Formula & Symmetry & Case & Method & Result \\
\hline
ZrNiSi & P6_3mc, hexagonal & - & r2SCAN & energy of formation -0.90 eV/atom \\
SnF4 & C2/c, monoclinic & - & PBEsol+D3(BJ) & calculated band gap 2.65 eV \\
FeCo2Ge4 & C2/m, monoclinic & - & PBEsol & energy of formation -0.18 eV/atom \\
CeLaCd3Pb3 & P-4m2, tetragonal & ε_biax = +2.4% in the (100) plane & r2SCAN & calculated band gap 0.00 eV \\